{"formula": "Hf3Zr3In8", "sg": "Amm2", "xc": "vdW-DF3-opt1", "remark": "doubtful: it includes the strain energy of another functional's geometry", "heat of formation [eV per atom]": -0.1}
{"formula": "In-Sn compound InSn3", "sg": "I4/mmm", "xc": "DFT-r2SCAN", "remark": "doubtful: it relaxed to a cell whose proportions differ from the given one's by over 8%", "heat of formation [eV per atom]": 0.2}
{"formula": "Ca-Au-In-Ga compound Ca2Au3InGa4", "sg": "P-4m2", "xc": "PET-OMat-S (machine-learned potential)", "heat of formation [eV per atom]": -0.5}
{"formula": "tantalum molybdenum silicide (Ta3MoSi2)", "sg": "Fmm2", "xc": "DFT-HSE06", "remark": "doubtful: it includes the strain energy of another functional's geometry", "heat of formation [eV per atom]": -0.6}
{"formula": "Ca2Au2PSb", "sg": "P3m1", "xc": "DFT-PBEsol", "heat of formation [eV per atom]": -0.8}
{"formula": "Y4BiP3S4", "sg": "I-42m", "xc": "SG4", "heat of formation [eV per atom]": -1.5}
{"formula": "platinum selenide (PtSe2)", "sg": "Pnma", "xc": "MS1", "remark": "doubtful: it includes the strain energy of another functional's geometry", "heat of formation [eV per atom]": -0.3}
{"formula": "Zr-Zn-In compound Zr3ZnIn2", "sg": "P4/mmm", "xc": "MACE-MPA-0 (machine-learned potential)", "heat of formation [eV per atom]": -0.3}
{"formula": "Na3LiB4C4", "sg": "P-6m2", "xc": "LAK", "heat of formation [eV per atom]": -0.2}
{"formula": "strontium manganese nickel oxide (Sr3Mn2NiO9)", "sg": "P-3m1", "xc": "DFT-HSE06", "remark": "doubtful: it includes the strain energy of another functional's geometry", "heat of formation [eV per atom]": -2.0}
{"formula": "Nb-Mo-Ru compound Nb3MoRu", "sg": "Cmcm", "xc": "PET-OMat-S (machine-learned potential)", "heat of formation [eV per atom]": -0.2}
{"formula": "Zn-Ga-Al compound Zn2Ga2Al3", "sg": "C2/m", "xc": "BLYP", "remark": "doubtful: it includes the strain energy of another functional's geometry", "heat of formation [eV per atom]": 0.1}
{"formula": "Lu2TiO5", "sg": "Cmcm", "xc": "MACE-MPA-0+D3(BJ) (machine-learned potential)", "heat of formation [eV per atom]": -3.7}
{"formula": "La2AsSe", "sg": "P4/mmm", "xc": "r2SCAN+SOC", "remark": "doubtful: it includes the strain energy of another functional's geometry", "heat of formation [eV per atom]": -2.1}
{"formula": "silver copper sulfide (AgCuS)", "sg": "Pnma", "xc": "r2SCAN+D3(BJ)-ATM", "heat of formation [eV per atom]": -0.2}
{"formula": "Sr6ZnBi2", "sg": "P-62m", "xc": "MACE-MPA-0 (machine-learned potential)", "heat of formation [eV per atom]": -0.5}
{"formula": "Sr2CaBN3", "sg": "P4/mmm", "xc": "DFT-r2SCAN", "heat of formation [eV per atom]": -1.1}
{"formula": "Pd-Au-Sn compound Pd8AuSn2", "sg": "C2/m", "xc": "SOGGA", "remark": "doubtful: it includes the strain energy of another functional's geometry", "heat of formation [eV per atom]": -0.4}
{"formula": "TaSiC2", "sg": "Cm", "xc": "SOGGA", "remark": "doubtful: it includes the strain energy of another functional's geometry", "heat of formation [eV per atom]": 0.0}
{"formula": "In7P6As", "sg": "Cm", "xc": "DFT-HSE06", "heat of formation [eV per atom]": -0.3}
{"formula": "cadmium tin sulfide (CdSnS2)", "sg": "P63mc", "xc": "r2SCAN+SOC", "remark": "doubtful: it includes the strain energy of another functional's geometry", "heat of formation [eV per atom]": -0.5}
{"formula": "Li4Si2TeSe4S", "sg": "Cm", "xc": "DFT-r2SCAN", "heat of formation [eV per atom]": -1.0}
{"formula": "cadmium mercury selenide (Cd5HgSe6)", "sg": "P31m", "xc": "vdW-DF2", "heat of formation [eV per atom]": -0.6}
{"formula": "KNa2AsO4", "sg": "I-42m", "xc": "DFT (LDA)", "heat of formation [eV per atom]": -1.9}